Hg2Zn2STe3 [Pm]
functional: M06-SX
calculated E_g (direct): 0.346 eV

trigonal BaSi2, at 2 GPa
functional: r²SCAN
intrinsic resistivity at 300 K: 27.8 μΩ cm